DFT results

## gaseous ZnCl(NC4H8), name: chloro(pyrrolidino)zinc
PBE0-D3(BJ)//ωB97X-D3(BJ) results
remark: not checked against measurements
IE_v: 7.85 eV
AIE: 7.43 eV
adiabatic EA: 0.62 eV
VDE (anion): 1.83 eV

## gaseous ZrMe, name: methylzirconium
ωB97M-V//ωB97X-D3(BJ) results
remark: not checked against measurements; a ground state's spin is unsure
IE_v: 6.22 eV
AIE: 6.20 eV
electron affinity (vertical): 0.55 eV
adiabatic EA: 0.62 eV

## gaseous ZrMe2, name: dimethylzirconium
CCSD(T)//ωB97X-D3(BJ) results
remark: not checked against measurements; a ground state's spin is unsure
IE_v: 6.34 eV
AIE: 6.17 eV
electron affinity (vertical): 0.78 eV
adiabatic EA: 0.89 eV

## gaseous B(CF3)2, name: bis(trifluoromethyl)boron
B2GP-PLYP-D3(BJ)//ωB97X-D3(BJ) results
remark: not checked against measurements
IE_v: 10.56 eV
first adiabatic ionization energy (cation relaxes to a rearranged structure): 5.62 eV
electron affinity (vertical): 1.61 eV

## gaseous HfCp(OH)2, name: (cyclopentadienyl)dihydroxohafnium
B2GP-PLYP-D3(BJ)//ωB97X-D3(BJ) results
remark: not checked against measurements
IE_v: 5.90 eV
AIE: 5.84 eV
adiabatic EA: 0.17 eV
VDE (anion): 0.69 eV

## gaseous GeMe3F, name: fluorotrimethylgermane
B2GP-PLYP-D3(BJ)//ωB97X-D3(BJ) results
remark: not checked against measurements
IE_v: 10.62 eV
AIE: 9.60 eV

## gaseous CI4, name: tetraiodomethane
PBE0-D3(BJ)//ωB97X-D3(BJ) results
IE_v: 8.71 eV

## gaseous Mo(PhEt)(CO)3, name: tricarbonyl(ethylbenzene)molybdenum
B2GP-PLYP-D3(BJ)//ωB97X-D3(BJ) results
remark: not checked against measurements
IE_v: 7.59 eV
AIE: 7.29 eV
adiabatic EA: 0.31 eV
VDE (anion): 0.92 eV